orthorhombic AgTaWMo (Cmm2, orthorhombic); DFT (r2SCAN); volumetric mass density: 14.23 g/cm^3; average nearest-neighbor distance: 2.732 Å; unit cell dimension a: 3.220 Å; lattice parameter b: 4.415 Å; unit cell dimension c: 9.330 Å; mean Ag-site bond distance (CN = 14): 2.983 Å
CdGdNiGe2 (F222); PBEsol+U; N(E) within ~0.4 eV of EF: 0.294 states/eV per atom; spin polarization ratio near the Fermi energy: 2.54 %; largest local magnetic moment (spin contribution): 6.924 Bohr magnetons
Na2Li2BaP2 (R-3m); SG4; elastic stiffness constant C33: 60.08 GPa; elastic stiffness constant C44: 25.01 GPa; νH: 0.199; longitudinal wave velocity of the polycrystalline aggregate: 5.034 km s⁻¹; aggregate shear-wave velocity VS: 3.086 km s⁻¹; Debye temperature from elastic wave velocities: 363.0 K
Co3RuPd4Si4 (I-42m); DFT (PBEsol); incompressibility: 205 GPa
monoclinic ordered BCl0.5Br2.5 (Pm, monoclinic), at 2 GPa; vdW-DF; calculated direct gap Eg,dir: 3.768 eV
Mg2Zn5Se7 (R3m); hybrid DFT (HSE06); calculated direct gap Eg,dir: 2.587 eV
monoclinic Mo3SSe4Te (Cm, monoclinic); r2SCAN+D3(BJ); formation energy per atom: -0.71 eV atom⁻¹
monoclinic InGa2BP4 (Cm, monoclinic); MS1; volume per atom: 19.2 Å³/atom